DFT results

Ni2TeSe6 in P-31m; LDA (remark: doubtful: it includes the strain energy of another functional's geometry); E_form -0.18 eV atom⁻¹
GeMgSb₂ in I4̄2d; r²SCAN; E_form -0.13 eV atom⁻¹
As₂Fe₃Ti₂ in R3m; MACE-MPA-0+D3(BJ) (machine-learned potential); E_form -0.58 eV atom⁻¹
CaLaTe₂ in P4/mmm; WC (remark: doubtful: it includes the strain energy of another functional's geometry); E_form -1.60 eV atom⁻¹
ordered ScTe₀.₅Se₀.₅ in R3m; PET-OMAD-S (machine-learned potential); E_form -1.48 eV atom⁻¹
Sb₂SiZn in I4̄2d; r²SCAN; E_form -0.02 eV atom⁻¹
ordered CaPb₂Te₁.₅Se₁.₅ in Pmmm, 1 + 1 superlattice; r²SCAN; E_form -1.05 eV atom⁻¹
ordered Na₀.₅Li₀.₅BC in P6̄m2, 2 + 2 superlattice; GGA-PBEsol; E_form -0.21 eV atom⁻¹
BaSrPb4 in P21/m, 2 + 2 superlattice; MS2 (remark: doubtful: it includes the strain energy of another functional's geometry); E_form -0.47 eV atom⁻¹
ordered Hf₁.₅Zr₁.₅N in R32, 1 + 1 superlattice; SevenNet-l3i5 (machine-learned potential); E_form -0.99 eV atom⁻¹
IrNbSi in F4̄3m; MS2 (remark: doubtful: it includes the strain energy of another functional's geometry); E_form -0.62 eV atom⁻¹
Co₂CuMo₄Ni in Pmm2, 1 + 1 superlattice; GGA-PBEsol; E_form 0.05 eV atom⁻¹
BaSrCd2Sb4 in P4mm, 3 + 3 superlattice; HSE; E_form -0.69 eV atom⁻¹
HfInZr₆ in P6̄m2; HSE (remark: doubtful: it includes the strain energy of another functional's geometry); E_form -0.10 eV atom⁻¹
CrP in P6₃/mmc; r2SCAN-L; E_form -0.44 eV atom⁻¹; vs expt.: CrP (Pnma): formation enthalpy = -106.7 kJ/mol (298 K)
HfVSe2S2 in P3m1, 4 + 4 superlattice; LDA (remark: doubtful: it includes the strain energy of another functional's geometry); E_form -1.07 eV atom⁻¹
ordered Sn₀.₅Ge₀.₅S₀.₅Te₀.₅ in R3m; MACE-MPA-0 (machine-learned potential); E_form -0.24 eV atom⁻¹
Nb₄Pt in R3̄m; GGA-PBEsol; E_form -0.20 eV atom⁻¹
AsCdPSi in P4̄, 2 + 2 superlattice; r²SCAN; E_form -0.24 eV atom⁻¹
Mg2PdCu3 in R-3m; HSE (remark: doubtful: it includes the strain energy of another functional's geometry); E_form -0.32 eV atom⁻¹
Ag₂CuNi in Cmm2, 2 + 2 superlattice; r²SCAN (remark: doubtful: it includes the strain energy of another functional's geometry); E_form 0.16 eV atom⁻¹
AsCuSiTe in R3m; r²SCAN; E_form -0.03 eV atom⁻¹
Ag₂Pt in P3̄m1; LDA; E_form -0.04 eV atom⁻¹
Cu₃MnNi₄ in P4/mmm; GGA-PBEsol; E_form 0.00 eV atom⁻¹